Simulation summary

## hydroxylated monoclinic HfO2(-111), with 2.3 terminal OH and 2.3 bridging OH per nm², reaction Ru(tmm)(CO)3 → Ru(tmm)(CO)2* + CO (Ru(tmm)(CO)3 = tricarbonyl(trimethylenemethane)ruthenium) at a full inhibitor layer of (dimethylamino)trimethylsilane (bound by SiMe3(NMe2) + H* → SiC3H9* + C2H7N; 3.1 per nm²), less one molecule per cell,, 1.31 nm² cell
ωB97M-V//r2SCAN+rVV10 results
remark: not checked against measurements; the reference layer relaxed to a lower form
ETS − E(separated reactants): 1.78 eV
activation energy from the adsorbed state: 2.49 eV
transition-state destabilization by the inhibitor (positive if raised), inhibited minus uninhibited surface at their respective best sites: 1.22 eV
final-state energy with products adsorbed, relative to reactants at infinite separation: 1.42 eV
overall reaction energy, separated reactants to separated products: 1.43 eV

## TiN(111), with a full layer of F in the places of the next N, MoCl5 adsorbed, 0.93 nm² cell
r2SCAN+rVV10 results
minimum Cl(molecule)–F(surface) distance: 3.06 angstrom
total Bader charge of the adsorbed molecule: -0.39 e